First-principles data

a mean-field microkinetic model on RPBE//rev-vdW-DF2 (worse than guessing on published processes) predicts that thermal ALD of NiSi2 on Si-terminated NiSi2(111) from NiCp2, then Si2H6 (doses: 10 Pa for 2 s then 100 Pa for 10 s, with 5 s purges) (remark: this model missed its lab check; growth from the precursor alone may be false; the model has no sink for the precursor's carbon, so any that stays limits growth; no growth of NiSi2; that may be false, as this functional puts deposition too far uphill) has a net GPC (Ni, 400 °C) of 0.00 atoms/nm² and a net GPC (Si, 400 °C) of 0.00 atoms/nm².
a mean-field microkinetic model on rev-vdW-DF2 (worse than guessing on published processes) predicts that thermal ALD of Ni2Si on Ni-terminated δ-Ni2Si(100) (axes b < a < c) from Ni(iPr-amd)2, then SiH3Cl (doses: 10 Pa for 2 s then 100 Pa for 10 s, with 5 s purges, iPr-amd: N,N'-diisopropylacetamidinate) (remark: this model missed its lab check; growth from the precursor alone may be false; the model has no sink for the precursor's carbon, so any that stays limits growth; saturation is unsure, as dense layers rebuild the surface; unlimited, CVD-like growth from an endless supply of gas, off the film's composition, with solid C favoured; the precursor alone deposits more if its residues can form a compound) has a net GPC (Ni, 400 °C) of 680 atoms/nm² and a net GPC (Si, 400 °C) of 1400 atoms/nm².